Simulation summary

amorphous InGaZnO4, hydroxyl's O at interstitial H (charge +1); r2SCAN with a full core hole (remark: such values missed their lab check; a learned potential made the glass; some sites aren't minima in HSE06; some sites include a lasting rearrangement of the glass); mean O K-edge NEXAFS onset of the 4 sites having 2 In as bonded neighbours (threshold of 0.25 Mb, spectra broadened by 1 eV and calibrated to the experimental peak of ZnO) 533.07 eV; ⟨E$_{onset}$⟩ of O K-edge XAS over the 7 sites bound to 2 In and 1 Ga (σ = 0.25 Mb, 1 eV smearing, energy scale set by the measured ZnO peak) 533.56 eV; ⟨E$_{onset}$⟩ of O K-edge XAS over the 9 sites bound to 1 In and 1 Ga (σ = 0.25 Mb, 1 eV smearing, energy scale set by the measured ZnO peak) 533.36 eV